Simulation summary

When the (111) facet of Cs2GeBr6 (Fm-3m) (12.3 Å film) is calculated with PET-OMAD-S+D3(BJ) (machine-learned potential), the surface energy is 0.22 J/m2.
We ran hybrid DFT (HSE06) on the (100) facet of Sc2Pd2Sn (P4/mbm) (11.2 Å film) (remark: doubtful: it includes the strain energy of another functional's geometry) and found that its surface energy is 1.42 J/m2.